Computed values

NdPdSn [No. 189]
functional: r²SCAN
Nd-5d N(EF) per eV per Nd atom: 0.44
Pd-4d N(EF) per eV per Pd atom: 0.12
Sn-5s N(EF) per eV per Sn atom: 0.030
Sn-5p N(EF) per eV per Sn atom: 0.20

Y10RuAg3 [No. 194]
functional: r²SCAN
Y-4d N(EF) per eV per Y atom: 0.94
Ru-4d N(EF) per eV per Ru atom: 0.32
Ag-4d N(EF) per eV per Ag atom: 0.040

Ca3Rh4Sb4 [No. 71]
functional: r²SCAN
Ca-3d N(EF) per eV per Ca atom: 0.34
Rh-4d N(EF) per eV per Rh atom: 0.88
Sb-5s N(EF) per eV per Sb atom: 0.027
Sb-5p N(EF) per eV per Sb atom: 0.54

Au4GaSn5 [No. 71]
functional: r²SCAN
Au-5d N(EF) per eV per Au atom: 0.085
Ga-4s N(EF) per eV per Ga atom: 0.091
Ga-4p N(EF) per eV per Ga atom: 0.43
Sn-5s N(EF) per eV per Sn atom: 0.079
Sn-5p N(EF) per eV per Sn atom: 0.44

Ba9In3O2 [P-3m1]
functional: r²SCAN
Ba-5d N(EF) per eV per Ba atom: 0.73
In-5s N(EF) per eV per In atom: 0.020
In-5p N(EF) per eV per In atom: 1.93
O-2p N(EF) per eV per O atom: 0.011

CaNiIrGa2 [No. 119]
functional: r²SCAN
Ca-3d N(EF) per eV per Ca atom: 0.36
Ni-3d N(EF) per eV per Ni atom: 0.32
Ir-5d N(EF) per eV per Ir atom: 0.47
Ga-4s N(EF) per eV per Ga atom: 0.059
Ga-4p N(EF) per eV per Ga atom: 0.34

La2RuZn2 [C2/m]
functional: r²SCAN
La-5d N(EF) per eV per La atom: 0.85
La-4f N(EF) per eV per La atom: 0.096
Ru-4d N(EF) per eV per Ru atom: 0.51
Zn-3d N(EF) per eV per Zn atom: 0.010

Sr4Bi2Sb [No. 122]
functional: r2SCAN+rVV10
Sr-4d N(EF) per eV per Sr atom: 0.34
Bi-6s N(EF) per eV per Bi atom: 0.007
Bi-6p N(EF) per eV per Bi atom: 1.48
Sb-5s N(EF) per eV per Sb atom: 0.007
Sb-5p N(EF) per eV per Sb atom: 1.06

Ba2MgIn6 [No. 164]
functional: r²SCAN
Ba-5d N(EF) per eV per Ba atom: 0.51
In-5s N(EF) per eV per In atom: 0.052
In-5p N(EF) per eV per In atom: 0.41

MgCu2Zn3 [No. 63]
functional: r²SCAN
Cu-3d N(EF) per eV per Cu atom: 0.063
Zn-3d N(EF) per eV per Zn atom: 0.006

La2Ag3Ga [Pmm2]
functional: r²SCAN
La-5d N(EF) per eV per La atom: 1.01
La-4f N(EF) per eV per La atom: 0.12
Ag-4d N(EF) per eV per Ag atom: 0.046
Ga-4s N(EF) per eV per Ga atom: 0.047
Ga-4p N(EF) per eV per Ga atom: 0.61

TiWMn2 [No. 123]
functional: r²SCAN
Ti-3d N(EF) per eV per Ti atom: 0.14
W-5d N(EF) per eV per W atom: 0.14
Mn-3d N(EF) per eV per Mn atom: 0.21

Sc6Cu7Zn16 [No. 225]
functional: r²SCAN
Sc-3d N(EF) per eV per Sc atom: 0.91
Cu-3d N(EF) per eV per Cu atom: 0.064
Zn-3d N(EF) per eV per Zn atom: 0.008

YPt2Si [Pnma]
functional: r²SCAN
Y-4d N(EF) per eV per Y atom: 0.49
Pt-5d N(EF) per eV per Pt atom: 0.17
Si-3p N(EF) per eV per Si atom: 0.28

τ-Ni20AlB14
functional: r²SCAN
Ni-3d N(EF) per eV per Ni atom: 0.74
Al-3p N(EF) per eV per Al atom: 0.21
B-2p N(EF) per eV per B atom: 0.35

BaAu6Ge2 [P4/mmm]
functional: r²SCAN
Ba-5d N(EF) per eV per Ba atom: 0.31
Au-5d N(EF) per eV per Au atom: 0.088
Ge-4s N(EF) per eV per Ge atom: 0.092
Ge-4p N(EF) per eV per Ge atom: 0.34